crystal; symmetry; system; theory; remark; result
HgSe4Th; P-1, triclinic; -; r2SCAN+rVV10; -; "calculated density 7.32 g/cm³; cohesive energy Ec 4.09 eV atom⁻¹"
SbTe2; P-3m1, trigonal; -; r2SCAN+rVV10; -; formation enthalpy 0.0 eV atom⁻¹
AlCo2InO6; P212121, orthorhombic; -; r2SCAN+U; -; "calculated density 6.32 g/cm³; formation energy with respect to competing phases 59 meV per atom"
PdIn2SiSe6; P31; -; r2SCAN+rVV10; -; formation enthalpy -0.5 eV atom⁻¹
Ga(CO3)F; P63/m; -; r2SCAN+rVV10; -; "calculated density 3.25 g/cm³; formation energy with respect to competing phases 18 meV per atom; cohesive energy Ec 5.29 eV atom⁻¹"
B2Hf5Ti2; P21, monoclinic; -; DFT-r2SCAN; -; cell volume per atom 17 Å³ per atom
NiPd2; Pnma, orthorhombic; -; DFT-r2SCAN; -; cell volume per atom 14 Å³ per atom
CaNi2H2; I4/mmm; double counting: fixed, bands: pbesol, kelvin: 600; PBEsol+DMFT at 600 K with a fixed double counting, paramagnetic; -; "energy gap from paramagnetic DMFT 0.0 eV; effective mass enhancement from dynamical mean-field theory 2.00; DMFT Sommerfeld coefficient Cel/T per formula unit 24.7 mJ/(mol K²); largest PM-state long-lived site magnetic moment along one axis calculated with DMFT 0.30 μ_B; largest equal-time local moment ⟨m_z²⟩^(1/2) from dynamical mean-field theory (DMFT) 1.02 μ_B"
CuO6V2; P-1, triclinic; -; a test of r2SCAN+U's magnetic order (no splitting calculated); not an altermagnet; average altermagnetic splitting ⟨ΔE⟩ from HSE06 0.000 eV
BiNi2Si2Ti; Pm, monoclinic; -; DFT-r2SCAN; -; cell volume per atom 17 Å³ per atom
Al3NbO6; P63/mmc; -; DFT-r2SCAN; -; "calculated density 4.53 g/cm³; formation energy with respect to competing phases 58 meV per atom; cohesive energy Ec 6.50 eV atom⁻¹"
GeMnO4Zn; Pnma, orthorhombic; -; r2SCAN+U+rVV10; -; magnetic moment 0.0 μB per atom